Calculated properties

[r2SCAN+rVV10] hydroxylated α-Al2O3(1-102), with 4.1 terminal OH and 4.1 bridging OH per nm², after replacing 5.8 OH per nm² by Cl, 1.22 nm² cell (remark: a rebuilt layer, which a real surface needn't reach; the starting surface has a lower form): mean net atomic charge (Bader) before modification, surface Al that gains 1 added Cl neighbors = 2.59 e, mean Bader charge of surface Al bonded to 1 added Cl, after modification = 2.58 e, ⟨d(Al–O)⟩ of the intact back bonds before modification for surface Al bonded to 1 of the added Cl atoms = 1.936 Å, post-modification average Al–O back-bond distance (unbroken bonds) at surface Al sites with 1 added Cl = 1.917 Å
[RPBE + transition-state theory with r2SCAN vibrations] HfAl3 (I4/mmm), stoichiometric composition, Strukturbericht D0_22 (remark: the same calculation in r2SCAN missed its lab check on diffusion in compounds; a lower path may exist): local Arrhenius slope −kB ∂ln D/∂(1/T) at 300 °C for net-transport, non-tracer D of Al along c = 2.25 eV, lg D of Al parallel to c at 100 °C, mass-transport diffusivity rather than tracer diffusivity, D in cm² s⁻¹ = -31.7, lg D of Al parallel to c at 300 °C, mass-transport diffusivity rather than tracer diffusivity, D in cm² s⁻¹ = -21.0, lg D of Al parallel to c at 400 °C, mass-transport diffusivity rather than tracer diffusivity, D in cm² s⁻¹ = -18.1
[r2SCAN+rVV10] P (Cmce), black-phosphorus-type structure, axes a < c < b, in tension along [001], other stresses relaxed: spacing of the P-P neighbours stretched most by the load at 0% strain in tension = 2.249 Å, spacing of the P-P neighbours stretched most by the load at 1% strain in tension = 2.251 Å, spacing of the P-P neighbours stretched most by the load at 2.5% strain in tension = 2.253 Å, spacing of the P-P neighbours stretched most by the load at 5% strain in tension = 2.258 Å, spacing of the P-P neighbours stretched most by the load at 7.5% strain in tension = 2.263 Å, spacing of the P-P neighbours stretched most by the load at 10% strain in tension = 2.269 Å
[r²SCAN] amorphous 1:4:1 indium-gallium-zinc oxide, Ga atom (bonded to 4 O; 3.63 Å from the defect) at an O vacancy (charge 0; the missing O was bonded to 3 Ga; nearest metals Ga at 1.5 Å, Ga at 1.7 Å, Ga at 2.5 Å, Ga at 3.3 Å and Ga at 3.5 Å) (remark: such values missed their lab check; a learned potential made the glass): ⁷¹Ga NMR quadrupolar coupling parameter C_Q = 11.2 MHz, ηQ = 0.71
[binary-encounter-Bethe (BEB) theory on G0W0 levels//ωB97X-D3(BJ)] gaseous NbCl5(OH2), name: aquapentachloroniobium (remark: not checked against measurements): Maxwell-averaged electron ionisation rate coefficient ⟨σv⟩ at Te = 2 eV = 4.7e-16 m³/s, Maxwell-averaged electron ionisation rate coefficient ⟨σv⟩ at Te = 3 eV = 4.6e-15 m³/s, Maxwell-averaged electron ionisation rate coefficient ⟨σv⟩ at Te = 5 eV = 3.2e-14 m³/s, Maxwell-averaged electron ionisation rate coefficient ⟨σv⟩ at Te = 10 eV = 1.7e-13 m³/s
[HISS] In_i near the a-HfO2/a-In3GaZn2O8 interface, interface 1, 0.5 Å into a-HfO2, charge +3: bonded to 5 O, charge +1: bonded to 5 O + 1 Zn (remark: one site in one model; includes a wider rearrangement of the stack; the defect moves or rebonds away from this site; not converged with the cell's size; the same calculation in HSE06 missed its lab check): Et − Ev (+3/+1), a-In3GaZn2O8 = 2.93 eV
[DD-PBE0 on HSE06 geometries] monoclinic HfO2 (P21/c), W on Hf's site next to Zr on Hf's site, charge 0, spin 1, about C1 symmetry, nucleus: Hf with 7 O at 2.05 to 2.24 Å, 3.42 Å from the atom with the most spin: integrated spin magnetization in the atom's Voronoi volume = 0.004 electrons
[LAK on r2SCAN geometries] MgZnO2 in space group Pmc2₁ doped to 2.6×10²¹ cm⁻³ with Cl on the O sublattice (6.25% of sites), ordered alloy, periodic array of neutral dopants, site beside 2 Mg and 2 Zn, at the undoped r2SCAN lattice, site symmetry m, no spin-orbit coupling (remark: not checked against measurements): theoretical undoped band-gap energy Eg0 = 2.852 eV
[r²SCAN] amorphous 2:3:1 indium-gallium-zinc oxide, In atom (bonded to 4 O; to 5 O without the defect; 2.81 Å from the defect) at an O vacancy holding one H (charge +1; as H on metal; the missing O was bonded to 2 In and 2 Ga; nearest metals Ga at 1.9 Å, Ga at 2.4 Å, In at 2.4 Å, In at 2.8 Å and In at 3.4 Å) (remark: such values missed their lab check, which had only other elements; a learned potential made the glass): C_Q(¹¹⁵In) = 544 MHz, ηQ = 0.02
[HSE06] monoclinic ZrO2 (P21/c), N on O's site next to Nb on Zr's site, charge -1, spin 1/2, on the O site with 4 Zr at a mean 2.21 Å, about C1 symmetry: spin population summed over all N atoms = 0.01 electrons, spin population summed over all Nb atoms = 0.77 electrons, spin population summed over all O atoms = 0.17 electrons, spin population summed over all Zr atoms = 0.06 electrons
[r2SCAN ΔSCF on r2SCAN+rVV10 geometries] α-cristobalite SiO2(101) with 4.9 single silanols per nm², Zn atom (bonded to 2 O of the surface) of the adsorbed product of the step O-ZnCl* + H → O-Zn* + HCl (earlier: ZnCl2 binds at O-H and loses Cl as HCl), coverage 0.61 per nm² (remark: not checked against measurements; the product may have lower forms; about the mean of a spin-split line): Zn 2p3/2 XPS peak shift in binding energy, referenced to Zn with 2 bonded Cl neighbours in ZnCl2 vapour = -2.14 eV, initial-state term of ΔEB(Zn 2p3/2) relative to Zn attached to 2 Cl in ZnCl2 gas = -1.62 eV, core-hole screening part of the Zn 2p3/2 CLS relative to Zn coordinated to 2 Cl in an isolated ZnCl2 molecule = -0.52 eV
[PW6B95-D3(BJ)//ωB97X-D3(BJ)] product complex of the gas-phase oxygen transfer Mo(CH2CHCHCH2)2 + N2O → MoO(CH2CHCHCH2)2 + N2, triplet state (remark: not checked against measurements): H − H(separated reactants) at 298 K = -274.7 kJ/mol
[r2SCAN+rVV10] bare Pt(111), reaction AlMe3 → AlMe2* + Me* (dissociative adsorption), 1.07 nm² cell (remark: its electronic state is in doubt; other bonds change too; the saddle covers only a later part of the step): transition-state interatomic distance of the Al–C bond broken in the reaction = 2.86 Å, νi(TS), lower bound = 88 cm^-1
[HSE06 on r2SCAN geometries] CdTe (F-43m), uniaxial deformation normal to the (100) planes, Poisson effect suppressed (remark: not checked against measurements; in r2SCAN an instability sets in before the peak): ideal strength under uniaxial strain (estimated at the r2SCAN peak strain) = 12.0 GPa
[LDA] wurtzite GaN with Ca on 16.7% of the cation sites and Zr on 16.7% of the cation sites, (0001) film at +2% biaxial strain, one quasi-random Ga32Ca8Zr8N48 cell (remark: not checked against measurements): longitudinal sound velocity v33^D = 6.34 km s⁻¹
[rev-vdW-DF2] the reaction HfSi(s) + SiH4(g) → HfSi2(s) + 2 H2(g) (remark: not checked against measurements): electronic reaction energy ΔEr = -0.30 eV, ΔG_rxn (200 °C, each gas at 1 bar) = -0.83 eV, ΔG_rxn (300 °C, each gas at 1 bar) = -0.92 eV, ΔG_rxn (400 °C, each gas at 1 bar) = -1.03 eV